Calculated properties

Formula & Case & Method & Remark & Fermi contact term of the ⁶⁹Ga nucleus [MHz] & Smallest-magnitude ⁶⁹Ga A-tensor principal value [MHz] & Intermediate-magnitude ⁶⁹Ga A-tensor principal component [MHz] & ⁶⁹Ga hyperfine principal value (largest in magnitude) [MHz] \\
\hline
amorphous InGaZnO4 of low density (4.75 g/cm³) & Ga atom (neighbours O at 1.85, 1.88, 1.90 and 1.92 Å; H at 1.91 Å; nearest metal Ga at 3.02 Å; 1.91 Å from the defect) at an O vacancy with one H 4.1 Å away (charge 0; as H on metal; the missing O was bonded to 1 In and 2 Ga; the metals nearest to the vacant site are In at 1.7 Å, Ga at 2.3 Å, Zn at 2.3 Å, Zn at 3.8 Å and Ga at 3.8 Å) & HSE06 on r2SCAN geometries & not checked against measurements; a learned potential made the glass; this method's Ga and In couplings were 30 to 70% too small in two measured radicals; the isotropic part lacks core polarization; this form is never the stable one in HSE06 & 57.0 & 53.5 & 53.7 & 63.8 \\